When Mg₄Zr₃TiO₁₂ (P1̄) is calculated with optPBE-vdW, the directionally averaged hole effective mass (harmonic mean) is 0.903 m₀.
We ran LAK on Sr₄SeTe₃ (Cmmm) and found that its directionally averaged hole effective mass (harmonic mean) is 0.461 m₀.
We ran r²SCAN on Mg₆SeS₅ (Pm) and found that its directionally averaged hole effective mass (harmonic mean) is 0.873 m₀ and its MgSe–MgS mixing energy (R3m endmembers as reference) is 4.769 meV/atom.
We ran r²SCAN on KNaPH (P3m1) and found that its directionally averaged hole effective mass (harmonic mean) is 1.070 m₀.
We ran PBEsol on Li3Hg2In3S8 (P-4) and found that its directionally averaged hole effective mass (harmonic mean) is 0.498 m₀, its modulus of rigidity (Hill average) is 15.71 GPa, its Hill Young's modulus E_H is 42.06 GPa, its stiffness matrix element C11 is 53.84 GPa, its stiffness matrix element C12 is 35.98 GPa and its stiffness matrix element C13 is 38.88 GPa.
When In₃GaSbAs₃ (Pm) is calculated with r²SCAN (remark: doubtful: the gap is so narrow that the bands may be inverted), the directionally averaged hole effective mass (harmonic mean) is 0.181 m₀.
We ran LAK on NaCl-type MgTe (remark: doubtful) and found that its directionally averaged hole effective mass (harmonic mean) is 0.478 m₀.
When an atomically thin sheet of Y₂CI₂ (R3̄m) (1 ML) is calculated with rVV10, the directionally averaged hole effective mass (harmonic mean) is 0.349 m₀.
We ran HSE06 on Rb₂CaZn₂SeS₃ (Cm) (remark: doubtful) and found that its directionally averaged hole effective mass (harmonic mean) is 0.729 m₀.
When Ba₂YO₃F (P4/nmm) is calculated with LDA, the directionally averaged hole effective mass (harmonic mean) is 1.154 m₀.
When Li₄Y₃LuPt₄Ge₄ (P4̄3m) is calculated with vdW-DF2, the directionally averaged hole effective mass (harmonic mean) is 0.214 m₀.
We ran r²SCAN+rVV10 on BaPtTeO₆ (P312) (remark: doubtful) and found that its directionally averaged hole effective mass (harmonic mean) is 3.756 m₀.
We ran r²SCAN+D3(BJ) on CdGaSbTe (R3m) (remark: doubtful: the gap is so narrow that the bands may be inverted) and found that its directionally averaged hole effective mass (harmonic mean) is 0.054 m₀.
We ran HSE06 on SrPb2I6 (C2/m) and found that its directionally averaged hole effective mass (harmonic mean) is 0.869 m₀.
When an atomically thin sheet of InGaSSe (P3m1) (1 ML) is calculated with r²SCAN+D3(BJ)-ATM, the directionally averaged hole effective mass (harmonic mean) is 0.305 m₀.
We ran PBEsol on Cs₄TeSeO₈ (Cmmm) (remark: doubtful) and found that its directionally averaged hole effective mass (harmonic mean) is 1.333 m₀.
We ran vdW-DF-C09 on ZnVO3 (P-1) (remark: doubtful: the gap is so narrow that the bands may be inverted) and found that its directionally averaged hole effective mass (harmonic mean) is 5.225 m₀.
When La2Hf2O5Se2 (I4/mmm) is calculated with N12, the directionally averaged hole effective mass (harmonic mean) is 0.615 m₀.
We ran HSE06 on Cu₂Al₂Se₂TeS (P1) and found that its directionally averaged hole effective mass (harmonic mean) is 0.420 m₀.
We ran r²SCAN on half-Heusler ZrPdGe (F-43m) and found that its directionally averaged hole effective mass (harmonic mean) is 0.469 m₀.
When Na₃Cu₃P₂Se₄S₄ (P1) is calculated with PBEsol+D3 (remark: doubtful), the directionally averaged hole effective mass (harmonic mean) is 1.105 m₀.
We ran HSE06 on CaMgNbN₃ (C2) and found that its directionally averaged hole effective mass (harmonic mean) is 0.586 m₀.
We ran PBEsol on Ga2Se3S2 (Cm) (remark: doubtful) and found that its directionally averaged hole effective mass (harmonic mean) is 0.751 m₀.
We ran PBEsol on CuGaSTe (Cc) and found that its directionally averaged hole effective mass (harmonic mean) is 0.215 m₀, its modulus of rigidity (Hill average) is 30.74 GPa, its Hill Young's modulus E_H is 80.49 GPa, its VRH Poisson's ratio is 0.309 and its polycrystalline longitudinal elastic wave velocity v_l is 4.522 km s⁻¹.